Simulation summary

Crystal  Case  Theory  Remark  Adsorption energy of the reacted state relative to the gas-phase molecule (negative if exothermic) [eV]
O3 adsorbed on Ge(100)-(2×1), with one SH and one H on each dimer, and every SH on the same side of the row  coverage 0.78 per nm², reacted: split into O2 (on Ge) and O (on Ge), 1 O-O bond opened  r²SCAN+rVV10  not checked against measurements; other products may be lower  -5.80
BF3 adsorbed on bare rutile SnO2(110)  coverage 0.78 per nm², reacted: split into BF2 (on O and Sn) and F (on Sn), 1 B-F bond opened  HSE06-D3//r²SCAN+rVV10  not checked against measurements; depends on the slab's thickness; other products may be lower  -2.09
ZrCp(NMe2)3 adsorbed on W(110), with half a layer of O in threefold hollows (2×1)  coverage 0.88 per nm², reacted: split into ZrC9H17N2 (on O) and C2H6N (on W), 1 Zr-N and 1 C-H bonds opened and 1 N-H bond formed  rev-vdW-DF2  not checked against measurements; other products may be lower  -2.55
adsorbed MoCl₅ on β-Ga₂O₃(010) after fluorination to 2.9 terminal plus 8.7 bridging F per nm²  coverage 0.73 per nm², reacted: split into MoFCl4 (with F from the surface, on F and Ga) and Cl (on Ga), 1 Mo-Cl bond opened  ωB97M-V//r²SCAN+rVV10  not checked against measurements; the surface is metastable, as it has a lower form; other products may be lower  -2.15
acetylacetone (enol) adsorbed on bare rutile GeO2(110)  coverage 0.93 per nm², reacted: split into C5H7O2 (on Ge) and H (on O), 1 O-H bond opened  rev-vdW-DF2//r²SCAN+rVV10  depends on the slab's thickness; other products may be lower  -2.07
InMe3 adsorbed on chlorinated α-Al2O3(0001), with 5.1 terminal Cl and 5.1 bridging OH per nm²  coverage 0.73 per nm², reacted: split into InC2H6Cl (with Cl from the surface, on Cl) and CH3 (on Al), 1 In-C bond opened  r²SCAN+rVV10  not checked against measurements; other products may be lower  -1.01
adsorbed MoF₆ on a bare β-Si₃N₄ (0001) surface  coverage 0.67 per nm², reacted: split into MoF3 (on N) and 3 × F (on Si), 3 Mo-F bonds opened  HSE06-D3//r²SCAN+rVV10  not checked against measurements; the surface is metastable, as it has a lower form; other products may be lower  -7.74
GeCl4 adsorbed on bare monoclinic ZrO2(-111)  coverage 0.75 per nm², reacted: split into GeCl3 (on O and Zr) and Cl (on Zr), 1 Ge-Cl bond opened  HSE06-D3//r²SCAN+rVV10  not checked against measurements; other products may be lower  -2.68
NF₃ adsorbed at the bare (111) facet of Cu₂O  coverage 0.81 per nm², reacted: split into NO (with O from the surface, unbound) and 3 × F (on Cu), 3 F-N bonds opened  rev-vdW-DF2//r²SCAN+rVV10  not checked against measurements; other products may be lower  -3.27
acetylacetone (enol) adsorbed on fluorinated bixbyite Y2O3(111), with 9.3 F per nm²  coverage 0.52 per nm², reacted: split into C5H7O2 (on Y) and H (on O), 1 O-H bond opened  HSE06-D3//r²SCAN+rVV10  not checked against measurements; one of several forms of this termination; other products may be lower  -1.63
SiH2(NHtBu)2 adsorbed on bare Ti(0001)  coverage 0.64 per nm², reacted: split into SiC8H21N2 (on Ti) and H (on Ti), 1 Si-H bond opened  rev-vdW-DF2  the same calculation in r2SCAN+rVV10 missed its lab check; other products may be lower  -3.80
Et2Zn on a clean Nb(110) surface  coverage 0.81 per nm², reacted: split into ZnC2H5 (on Nb) and C2H5 (on Nb), 1 Zn-C bond opened  rev-vdW-DF2  the same calculation in r2SCAN+rVV10 missed its lab check; other products may be lower  -2.47
F2 adsorbed on Si(111), with one CH3 on each top Si atom  coverage 0.87 per nm², reacted: split into CH3F (with CH3 from the surface, unbound) and F (on Si), 1 F-F bond opened  RPBE-D3//r²SCAN+rVV10  not checked against measurements  -5.65
trisilylamine adsorbed on bare GaN(10-10)  coverage 1.01 per nm², reacted: split into Si3NH7 (on N) and 2 × H (on Ga), 2 Si-H bonds opened  ωB97M-V//r²SCAN+rVV10  not checked against measurements; other products may be lower  -5.44
SiF4 adsorbed on bare TiN(111), ending in Ti  coverage 1.08 per nm², reacted: split into SiF3 (on Ti) and F (on Ti), 1 Si-F bond opened  rev-vdW-DF2  the same calculation in r2SCAN+rVV10 missed its lab check; other products may be lower  -2.98
Si₀.₅Ge₀.₅(100) with OH on each dimer's Si and H on its Ge, on alternate sides of the row, with adsorbed NF₃  coverage 0.82 per nm², reacted: split into NF2 (on Ge) and F (on Si), 1 F-N bond opened  ωB97M-V//r²SCAN+rVV10  not checked against measurements; one random arrangement of the alloy; other products may be lower  -3.64
O₂ adsorbed at the bare (110) facet of GaP  coverage 0.80 per nm², reacted: split into 2 × O (on Ga and P), 1 O-O bond opened  RPBE-D3//r²SCAN+rVV10  the same calculation in r2SCAN+rVV10 missed its lab check; other products may be lower  -4.03
OH adsorbed on α-cristobalite SiO₂(101) with 4.9 Cl per nm²  coverage 0.61 per nm², reacted: its O on 1 Si, Cl came loose from the slab, and in the surface 1 Si-Cl bond opened  HSE06-D3//r²SCAN+rVV10  not checked against measurements; other products may be lower  -1.20
Ta(NMe2)5 adsorbed on bare monoclinic HfO2(001)  coverage 0.95 per nm², reacted: split into TaC8H24N4 (on Hf and O) and C2H6N (on Hf), 1 Ta-N bond opened  ωB97M-V//r²SCAN+rVV10  not checked against measurements; the clean slab may have lower forms; other products may be lower  -3.41
CoCp2 adsorbed on bare Ta(110)  coverage 0.81 per nm², reacted: split into CoC10H9 (on Ta) and H (on Ta), 3 Co-C and 2 C-H bonds opened and 1 Co-H bond formed  rev-vdW-DF2  the same calculation in r2SCAN+rVV10 missed its lab check; other products may be lower  -5.05
N2H4 adsorbed on bare bixbyite In2O3(111)  coverage 0.56 per nm², reacted: split into N2H2 (unbound) and 2 × H (on O), 2 N-H bonds opened  RPBE-D3//r²SCAN+rVV10  electrons probably enter the slab's conduction band, so it's sensitive to the cell and method; other products may be lower  -1.03
CF₂ on AlN(0001) with 0.75 F per top Al atom  coverage 1.00 per nm², reacted: split into C (on Al and N) and 2 × F (on Al), 2 C-F bonds opened  r²SCAN+rVV10  not checked against measurements; the slab has an unscreened polarization field; other products may be lower  -4.98
NF₃ adsorbed at the bare (110) facet of InP  coverage 0.68 per nm², reacted: split into N (on In and P), 2 × F (on P) and F (on In), 3 F-N bonds opened  r²SCAN+rVV10  this method missed its lab check; other products may be lower  -8.31
acetic acid adsorbed on amorphous Ta2O5 with 4.7 OH per nm²  coverage 0.79 per nm², reacted: split into C2H3O2 (on Ta) and H (on O), 1 O-H bond opened  r²SCAN+rVV10  not checked against measurements; one small patch, and a learned potential made the glass; the surface is metastable, as it has a lower form; other products may be lower  -1.50